Simulation summary

Sr2AgAu2 (P4/mbm) was studied in DFT (r2SCAN), where its formation energy from the elements equals -0.6 eV atom⁻¹.